Calculated properties

| compound | symmetry | system | method | remark | result |
|---|---|---|---|---|---|
| Ca2YZn3 | - | (110) film, about 8 Å thick, with Sr for the outermost Ca | rev-vdW-DF2 | - | DOS within ~0.2 eV of E_F 0.973 states/eV per atom |
| MgInAl | P4/nmm | (100) surface, 10.8 Å film | HSE06 hybrid DFT | - | work function Φ 3.9 eV |
| ScTi2PtN(100) surface | I4/mcm, No. 140 | 11.4 Å thin film | GAM | doubtful: it includes the strain energy of another functional's geometry | surface energy σ 2.0 J/m² |
| CdZn2Se2Te | P3m1, No. 156 | neutral zinc monovacancy (V_Zn) (next to 1 Se and 3 Te), 24-atom cell, chemical potentials of the pure elements | r2SCAN meta-GGA | doubtful | E_f 2.7 eV |
| NbS2 | P-6m2, No. 187 | 2D slab, 1 layer thick | r2SCAN+rVV10 | - | DOS within ~0.2 eV of E_F 0.927 states/eV per atom |
| Ti4Ni5Ag3Al4 | P-43m | - | DFT (PBEsol) | doubtful | energy relative to the composition-weighted average of TiAg2Al and TiNi2Al in their Fm-3m forms 58.09 meV/atom |
| TlTe | C2/c, No. 15 | cadmium at the thallium position (Cd_Tl), sublattice concentration 1/16 | r2SCAN meta-GGA | - | substitutional energy -0.1 eV |
| BaLa2Se3(10-10) surface | P-3m1, No. 164 | 7.5 Å thin film | DFT (PBEsol) | - | DOS within ~0.2 eV of E_F 1.071 states/eV per atom |
| Pt3Sn4 | C2/m | - | MS-PBEl | doubtful: it includes the strain energy of another functional's geometry | formation energy per atom -0.5 eV per atom |
| TaAu4 | I4/mmm, No. 139 | - | DFT (PBEsol) | - | volume per atom 17 Å^3/atom |
| RaSnF6 | R-3, No. 148 | - | PET-MAD-S 1.6+D3(BJ) (machine-learned potential) | - | elastic stiffness c44 11.72 GPa; VRH Poisson's ratio 0.294; v_L (polycrystal) 3.469 km/s; polycrystalline transverse sound velocity 1.873 km/s; θ_D^el 251.4 K |
| NiAg2CuIr3 | Cm, No. 8 | - | r2SCAN meta-GGA | - | ρ 15.39 g cm⁻³; mean nearest-neighbour (NN) spacing 2.642 angstrom; unit-cell parameter a 8.636 angstrom; length of lattice vector b 3.811 angstrom; c-axis length 6.083 angstrom; ∠(a, c) of the conventional cell 99.66 ° |
| Cd3Sn4HgTe8 | C2/m, No. 12 | indium at the tin position (In_Sn) (site 1 of 2), sublattice concentration 1/8 | DFT (PBEsol) | - | substitutional energy -0.1 eV |
| WPd4 | R-3m, No. 166 | - | r2SCAN meta-GGA | - | DOS within ~0.2 eV of E_F 1.087 states/eV per atom |
| Ga4Al3N3P4 | Cm, No. 8 | - | r2SCAN meta-GGA | - | theoretical HOMO-LUMO gap 0.000 eV |
| Ca2CrNbO6 | P21/c, No. 14 | neutral niobium monovacancy (V_Nb), calculated in a cell of 40 atoms | HSE06 hybrid DFT | not the ground state | theoretical largest energy gap near the Fermi level 2.012 eV; theoretical HOMO-LUMO gap 2.012 eV; total spin moment m_s of the cell 7 μB; highest spin moment of any atom 1.741 μB |
| Y4Pd2Ag | R-3m | Co substituting for Pd, 1 in 8 | r2SCAN meta-GGA | - | DOS within ~0.4 eV of E_F 0.759 states/eV per atom |
| Ti5CrSi2 | P-4m2, No. 115 | - | MS1 | doubtful: it includes the strain energy of another functional's geometry | formation energy per atom -0.3 eV per atom |
| Sc2Sb2S3Te3 | Pm, No. 6 | - | PET-OMAD-S+D3(BJ) (machine-learned potential) | - | θ_D^el 231.4 K |
| CoCu6 | R-3m | (0001) surface, 14.4 Å film | DFT (PBEsol) | - | surface energy σ 1.6 J/m² |
| Ag7CuAu | Cm, No. 8 | - | HISS | - | theoretical energy gap 0.0 eV |
| AgBSe2 | P-1, No. 2 | 2D slab, 2 ML | DFT-LDA | - | theoretical minimum direct band gap 1.433 eV |
| CaMg2Pd9 | P4/mmm, No. 123 | neutral palladium monovacancy (V_Pd) (site 1 of 4), calculated in a cell of 24 atoms | OFR2 | - | DOS within ~0.4 eV of E_F 0.783 states/eV per atom |
| CaMgGa2Al(100) surface | I-4m2, No. 119 | 4.2 Å thin film | MS0 | doubtful | work function Φ 3.3 eV |
| La2Ni2O5 | P42/m, No. 84 | - | HISS+SOC | - | CBM effective mass 1.42 m₀ |
| Al3GaNPAs2 | Cm, No. 8 | - | HSE06 hybrid DFT | - | theoretical energy gap 1.3 eV |
| Li2MgI4 | Cmmm | neutral I vacancy (5-fold site), 42-atom cell, from the pure elements | DFT (PBEsol) | - | E_f 3.5 eV |
| Pd2Te2SeS | - | chlorine at the selenium position (Cl_Se) in a sheet, sublattice concentration 1/4 | DFT-LDA | doubtful | work function Φ 6.2 eV |
| UB2C | R-3m | S substituting for C, 1 in 6 | DFT (PBEsol) | - | DOS within ~0.4 eV of E_F 1.023 states/eV per atom; degree of spin polarisation around E_F 26.26 %; total spin moment m_s of the cell 7.731 μB; highest spin moment of any atom 1.240 μB |
| LiMnPO5 | P-1 | neutral Mn-on-Li antisite, 32-atom cell | HSE06 hybrid DFT | - | theoretical largest energy gap near the Fermi level 2.311 eV; theoretical HOMO-LUMO gap 2.311 eV; total spin moment m_s of the cell 4 μB; highest spin moment of any atom 4.241 μB |
| majindeite (Mg2Mo3O8) | - | copper at the magnesium position (Cu_Mg) (6-fold site), sublattice concentration 1/4 | DFT-LDA | doubtful: a label or description may not fit the structure that was computed | theoretical largest energy gap near the Fermi level 0.525 eV; theoretical HOMO-LUMO gap 0.000 eV |
| ScPd2In2 | P-3m1, No. 164 | neutral scandium-on-indium antisite defect (Sc_In), calculated in a cell of 30 atoms | DFT (PBEsol) | - | DOS within ~0.4 eV of E_F 0.396 states/eV per atom |